First-principles data

crystal, system, method, remark, result
amorphous HfO2 with 6.7 OH per nm², "MoO2Cl2 adsorbed on a full inhibitor layer of acetylacetone (enol) (bound by Hacac + OH* → C5H7O2* + H2O; 3.3 per nm²), 1.19 nm² cell", rev-vdW-DF2//r²SCAN+rVV10, not checked against measurements; one patch of a glass that a learned potential made, molecular adsorption energy (negative if bound) -0.56 eV
"Hf(NMe2)4 adsorbed on bare θ-TaN(0001), ending in Ta", "coverage 1.12 per nm², intact", r²SCAN+rVV10, "the surface is metastable, as it has a lower form; at best metastable, as a reacted form is lower in r2SCAN+rVV10", net QTAIM charge of the adsorbate -0.63 e; work function shift upon adsorption -2.10 eV
"NiSi(010) (clean surface, Pnma indexing, b = shortest axis)", "surface Ni atom (bonded to 4 Si, and to 2 C of the adsorbate; 0.3 Å above the adsorbate-free surface's top heavy atom) beside intact adsorbed thiophene, at a coverage of 0.89/nm²", r²SCAN on r²SCAN+rVV10 geometries, "the thin slab distorts; the surface is metastable, as it has a lower form", ground-state QTAIM charge of Ni -0.28 e; q_Bader(Ni) with the core hole (hole charge included) 0.03 e
gas-phase abstraction Ir(acac)(CO)2 + H → Ir(CH3C(O)CHC(CH2)O)(CO)2 + H2, acac: acetylacetonate, r²SCAN-D4//ωB97X-D3(BJ), the same calculation in ωB97M-V missed its lab check on transition metals' reaction enthalpies, H(products) − H(reactants) at 298 K -58.2 kJ/mol